Crystal, Symmetry, Case, Functional, Remark, Result, experiment
C49 zirconium disilicide, -, "neutral zirconium-site vacancy, silicon-rich, 30 atoms/cell", LDA, doubtful: it includes the strain energy of another functional's geometry, formation enthalpy 2.12 eV, -
lithium iodide (LiI), -, "(001)-oriented film, thickness of about 15 Å, with substitution of the outermost Li by Cu", PBEsol, -, E_vac − E_VBM 5.01 eV, -
Na3OCl, Pm-3m, "neutral chlorine-site vacancy, pure-element reservoirs, 40-atom supercell", r2SCAN+D3(BJ)-ATM, -, formation enthalpy 5.14 eV, -
ordered Sb2Se0.5Te2.5, P-1, "neutral antimony-site vacancy (next to 1 Se and 5 Te), pure-element reservoirs, 30-atom supercell", r2SCAN+D3(BJ), -, formation enthalpy 1.61 eV, -
hexagonal-diamond Ge, P63/mmc, "(11-20) surface, 12.0 Å film, hydrogen-capped", r2SCAN, doubtful: it includes the strain energy of another functional's geometry, surface energy referenced to the bulk and molecular H2 0.358 J/m², -
actinium nitride (AcN), P63mc, "substitutional hafnium on the actinium site, 1 of 18 replaced", PBEsol, doubtful, electronic density of states near the Fermi level (within about 0.4 eV) 0.141 states/eV per atom, -
ordered Mg0.5Cd0.5S, R-3m, "(11-20) surface, 15.2 Å thick film", HSE06@PBE, -, E_vac − E_VBM 5.79 eV, -
ordered Na0.5Li0.5NbO3, R3, -, PBEsol, -, GH 38.52 GPa; VRH Young's modulus 100.1 GPa; C11 209.7 GPa; C12 108.9 GPa; C13 25.62 GPa; C33 100.2 GPa, -
Sc2AlN3, -, "(10-10)-oriented film, t_film ≈ 8 Å, surface ∥ parent {211}_cubic, outermost Sc → Y", PBEsol, -, E_vac − E_VBM 2.84 eV, -
ordered AlP0.2As0.6Sb0.2, R3m, "(11-20) surface, 4.0 Å thick film", LDA, -, CBM depth below vacuum 3.70 eV, -
wurtzite cadmium sulphide, -, "substitutional arsenic on the sulfur site, 1 of 18 replaced", PBE+D3(BJ), -, total spin magnetic moment of the cell 0.998 μ_B; highest spin moment of any atom 0.225 μ_B, -
Co3Si, P63/mmc, "(0001) surface, 7.8 Å thick film", optB88-vdW, -, electronic density of states near the Fermi level (within about 0.2 eV) 1.556 states/eV per atom, -
HfMoN2, P-6m2, "neutral molybdenum-site vacancy, pure-element reservoirs, 36-atom supercell", SevenNet-l3i5 (machine-learned potential), -, formation enthalpy 1.56 eV, -
Ga4AlSb5, Imm2, -, r2SCAN, -, formation energy per atom -0.23 eV/atom, -
ordered Hf0.5Zr0.5SiO4, I-4, "substitutional phosphorus on the oxygen site (site 1 of 2), 1 of 16 replaced", r2SCAN, -, total spin magnetic moment of the cell 1 μ_B; highest spin moment of any atom 0.292 μ_B, -
Y2HfO5, Cmcm, "(001) surface, 5.4 Å thick film", PBE, -, CBM depth below vacuum 1.52 eV, -
ScLuAl2O6, P-3m1, -, PBE+rVV10L, -, computed maximum gap around the Fermi energy 3.862 eV; computed electronic gap between occupied and empty levels 3.862 eV, -
MgSnZn2O4, P1, -, PBEsol, -, volume 13.1 Å³/atom, -
nickel disilicide (NiSi2), Fm-3m, "(111) surface, 6.3 Å thick film", PBE, -, work function Φ 4.55 eV, NiSi2 (Fm-3m): work function 5.03 eV
BiSbSTe2, R3m, -, PBE+D3, -, computed electronic band gap 0.17 eV, -
rutile chromium dioxide, -, "(100) surface, 6.6 Å thick film", PBEsol, -, electronic density of states near the Fermi level (within about 0.2 eV) 0.412 states/eV per atom; spin polarization around the Fermi energy 99.64 %; highest spin moment of any atom 2.319 μ_B, -
HfZr2S6, P-3m1, -, PBEsol, -, formation energy per atom -1.39 eV/atom, -
CuGaS2, Cm, "Mg substituting for Cu, under -1% of biaxial strain in the (10-10) plane, 25% Mg", PBEsol, -, electronic density of states near the Fermi level (within about 0.4 eV) 0.195 states/eV per atom, -
LiSr2Ca2GaAs4, Cm, -, r2SCAN, -, computed electronic band gap 0.38 eV, -